Computed values

When ZnMgCaP$_{2}$ [P2/m, #10] is calculated with r2SCAN, the energy of formation is -0.99 eV per atom.

When Sc5Ge2N4 [P4mm] (no spin) is calculated with r2SCAN, the energy of formation is -1.50 eV per atom.

We ran HSE06 on Al$_{6}$Zn$_{2}$Cu$_{3}$Li$_{3}$SeS$_{13}$ [P2, #3] and found that its energy of formation is -1.12 eV per atom.

When V$_{6}$CN [Pm, #6] is calculated with r2SCAN, the energy of formation is -0.59 eV per atom.

We ran r2SCAN on Hf8C3N5 [Im-3m] (no spin) and found that its energy of formation is -1.65 eV per atom.

We ran r²SCAN+rVV10 on hexagonal Al$_{4}$SiC$_{4}$ and found that its energy of formation is -0.20 eV per atom.

We ran r2SCAN on Ba$_{8}$As$_{3}$Te$_{3}$ [R3, #146] and found that its energy of formation is -1.62 eV per atom.

When Mo$_{4}$Ba$_{5}$SbO$_{8}$F$_{21}$ [P1, #1] is calculated with r2SCAN, the energy of formation is -3.15 eV per atom.

We ran r2SCAN on U$_{2}$MnN$_{4}$ [I4/mmm, #139] and found that its energy of formation is -1.38 eV per atom.

We ran HSE06+D3 on RuCuBiS$_{4}$ [P2$_{1}$, #4] and found that its energy of formation is -0.43 eV per atom.

We ran r2SCAN on Ni3Zn2Ge4 [P-3m1] and found that its energy of formation is -0.14 eV per atom.

When BeZn$_{11}$Cd$_{11}$CaO$_{24}$ [P1, #1] is calculated with B3LYP, the energy of formation is -1.52 eV per atom.

When PdSr$_{4}$O$_{5}$ [I4/m, #87] (NM calculation) is calculated with r²SCAN+rVV10, the energy of formation is -2.40 eV per atom.

When AlLiNaCsO$_{3}$ [Cc, #9] is calculated with PBE0, the energy of formation is -2.14 eV per atom.

When SnCdF$_{6}$ [R$\bar{3}$, #148] is calculated with r²SCAN+rVV10, the energy of formation is -2.68 eV per atom.

We ran r²SCAN+rVV10 on ThLa$_{2}$SiTe$_{3}$ [P2$_{1}$2$_{1}$2$_{1}$, #19] and found that its energy of formation is -1.43 eV per atom.

When Ru$_{8}$SrO$_{20}$ [P$\bar{4}$2$_{1}$m, #113] is calculated with r2SCAN, the energy of formation is -1.19 eV per atom.

We ran r2SCAN on Ti2InPb [P4/mmm] and found that its energy of formation is -0.10 eV per atom.

When ThCoGeN [P4/nmm] is calculated with r2SCAN, the energy of formation is -1.03 eV per atom.

We ran r2SCAN on Cu2Ti2O5 [P-1] and found that its energy of formation is -2.29 eV per atom.

When Ca$_{4}$GeSi$_{3}$ [Pmm2, #25] is calculated with r2SCAN, the energy of formation is -0.64 eV per atom.

When Cu$_{3}$O$_{4}$ [C2/c, #15] is calculated with r²SCAN+U+rVV10, the energy of formation is -0.60 eV per atom.

When Ni2RhSi6 [Immm] is calculated with PBEsol, the energy of formation is -0.52 eV per atom.

We ran r2SCAN on OsYB$_{2}$ [Pnma, #62] and found that its energy of formation is -0.62 eV per atom.

When Cd$_{2}$TlLiTe$_{4}$ [Pmn2$_{1}$, #31] is calculated with r²SCAN+rVV10, the energy of formation is -0.51 eV per atom.

When Cu$_{8}$PbCa$_{7}$O$_{16}$ [P4/mmm, #123] is calculated with HSE06, the energy of formation is -1.68 eV per atom.

As measured, In3La (Pm-3m) has a formation enthalpy of -49.94 kcal/mol, or -0.5414 eV/atom (AuCu3 type, 298 K, DTA). When In$_{3}$La [Pm$\bar{3}$m, #221] is calculated with r2SCAN, the energy of formation is -0.59 eV per atom.

We ran r2SCAN on La3CO2 [P-3m1] and found that its energy of formation is -2.13 eV per atom.

We ran r2SCAN on Hf2TiO6 [P21/c] and found that its energy of formation is -3.62 eV per atom.

We ran r2SCAN on Cu2ZnAlSi3AsP8 [P-4] and found that its energy of formation is -0.29 eV per atom.

We ran r2SCAN on CuNa$_{2}$KGe$_{3}$Si [Pmn2$_{1}$, #31] and found that its energy of formation is -0.17 eV per atom.

When KNaGa2O4 [C2221] is calculated with HSE06, the energy of formation is -1.89 eV per atom.